Simulation summary

formula & symmetry & system & method & remark & result \\
\hline
hexagonal tungsten carbide & - & - & GGA-PBE & - & density of states N(E) averaged over approximately E$_{F}$ ± 0.2 eV 0.144 states/eV per atom; intraband plasma frequency ω$_{p}$ (isotropic average) 3.266 eV; ħω_p,ab 3.304 eV; c-axis unscreened plasma energy 3.189 eV; ρ$_{0λ}$ averaged over transport directions 25.33 10⁻¹⁶ Ω m²; in-plane ρ$_{0}$ × λ (⊥ c) 23.97 10⁻¹⁶ Ω m² \\
AlB2-type zirconium diboride & - & +0.5% biaxial strain parallel to (10$\bar{1}$0) & GGA-PBE & - & density of states N(E) averaged over approximately E$_{F}$ ± 0.2 eV 0.103 states/eV per atom \\
orthorhombic PtAl & Pnma, #62 & at the lattice parameters of PtSi & GGA-PBEsol & - & density of states N(E) averaged over approximately E$_{F}$ ± 0.2 eV 0.342 states/eV per atom \\
SnIn2 & Fm-3m & on the lattice of AuIn2 & LDA & doubtful & density of states N(E) averaged over approximately E$_{F}$ ± 0.2 eV 0.193 states/eV per atom; ⟨v$_{F}$⟩ 9.245 10⁵ m/s \\
CsHgBr3 & Pm-3m & on the lattice of CsCdBr3 & GGA-PBEsol & doubtful & density of states N(E) averaged over approximately E$_{F}$ ± 0.2 eV 0.153 states/eV per atom \\
orthorhombic PtCu & Pmmn, #59 & - & r²SCAN & - & density of states N(E) averaged over approximately E$_{F}$ ± 0.2 eV 0.756 states/eV per atom; ⟨v$_{F}$⟩ 3.904 10⁵ m/s; intraband plasma frequency ω$_{p}$ (isotropic average) 5.657 eV; ρ$_{0λ}$ averaged over transport directions 8.282 10⁻¹⁶ Ω m² \\
B2 TaMo & - & - & revPBE & - & density of states N(E) averaged over approximately E$_{F}$ ± 0.2 eV 0.652 states/eV per atom; ⟨v$_{F}$⟩ 7.289 10⁵ m/s; intraband plasma frequency ω$_{p}$ (isotropic average) 7.769 eV; ρ$_{0λ}$ averaged over transport directions 7.014 10⁻¹⁶ Ω m² \\